Simulation summary

Calculations on TaRu₇ (P6̄m2) with DFT-PBEsol yield a total magnetic moment per atom of 0.00 μB/atom.

Calculations on K₃GdI₆ (P2₁/c) with r2SCAN+U ΔSCF, scaled to measurement yield a predicted lowest Ce³⁺ 4f → 5d excitation energy of 3.19 eV.